Task: estimate the DFT (LDA) result for a neutral Ag-site vacancy (VAg) in ScAgZrS₄ in No. 74 (relative to the pure elements, supercell of 28 atoms) (remark: doubtful: it includes the strain energy of another functional's geometry).
Answer: defect formation energy 1.3 eV

Task: estimate the SevenNet-l3i5 (machine-learned potential) result for Zr₄In₂N (101) in No. 141 (8.7-Å-thick slab).
Answer: E_surf 1.2 J/m²